Computed values

crystal, symmetry, case, method, result
BiAuCa, "P4/nmm, no. 129", -, PBEsol, minimum optical phonon frequency ω_min at the Γ point (imaginary modes negative) 27.55 1/cm
C16H10HgN4S4, "C2, no. 5", 3 GPa, HSE06+D3, calculated minimum direct band gap 3.273 eV